## ordered Ge$_{0.75}$Si$_{0.25}$ (P3m1, no. 156)
rSCAN results
remark: doubtful: it includes the strain energy of another functional's geometry
formation energy: 0.03 eV per atom

## LiAg$_{2}$Ge (Fm-3m, no. 225)
SevenNet-l3i5 (machine-learned potential) results
formation energy: -0.16 eV per atom